Formula  Symmetry  Method  Mass per unit volume [g/cm³]  avg. NN distance r_NN [Å]  a-axis lattice constant [Å]  Lattice parameter c [Å]  Average distance between Pt and its 12 nearest neighbours [Å]  Average distance between Pd and its 12 nearest neighbours [Å]
Ni₄PtPd₄Co₄  I4/m  DFT (PBEsol)  11.42  2.481  9.329  3.646  2.664  2.610